r2SCAN0 gives wulfenite (PbMoO4) in I41/a a highest zone-center phonon frequency with LO-TO splitting of 939 cm-1.
In experiments on SiC (F-43m), the zone-centre LO phonon is 962 cm⁻¹ (zincblende, 298 K). revPBE gives beta-SiC a highest zone-center phonon frequency with LO-TO splitting of 936 cm-1 and an ωLO(Γ) of 936 cm-1.
PBEsol, harmonic, on the crystal relaxed again in that gives W3Al2O12 in No. 60 a highest zone-center phonon frequency with LO-TO splitting of 1040 cm-1.
HSE predicts that monazite-type VLaO4 has a highest zone-center phonon frequency with LO-TO splitting of 967 cm-1.